Calculated properties

Calculations on a neutral O interstitial in RuPd7 in Fm-3m (32-atom cell) with PBEsol yield a density of states within about 0.4 eV of the Fermi level of 1.521 states/eV per atom.
With r2SCAN, we obtain for a neutral Te vacancy in ZnCr2Te4 in Fd-3m (28 atoms per supercell) a mean outward shift of the defect site's first shell of neighbours of 0.292 Å and a largest shift of a host atom of 0.716 Å.
With HSE06, we obtain for a (11-20)-oriented surface of SrMnF6 in R-3m (t_film = 7.1 Å) a computed band gap of 5.47 eV.
With PBEsol, we obtain for FeCo3Ge in Cmcm a volume of 11.1 Å³/atom.
Calculations on the (100) surface of Cs2CuAuBr6 in I4/mmm (15.1 Å film) with HSE06 yield a surface energy of 0.08 J/m2.
Calculations on Cu2Ge in P4/nmm with BEEF-vdW yield a density of states within about 0.4 eV of the Fermi level of 0.326 states/eV per atom.
Calculations on a (10-10)-oriented surface of WCoGe in P-62m (t_film = 10.4 Å) with r2SCAN+rVV10 (remark: doubtful: the cells may differ in a second way, such as a distortion that only some of them made, so their differences needn't come from the stated change) yield a density of states within about 0.2 eV of the Fermi level of 0.495 states/eV per atom, a spin polarisation near the Fermi level of 0.07 % and a largest spin moment on one atom of 1.350 μB.
With r2SCAN, we obtain for a (10-10)-oriented surface of Ni3In2 in P63/mmc (t_film = 9.0 Å) a work function of 4.30 eV.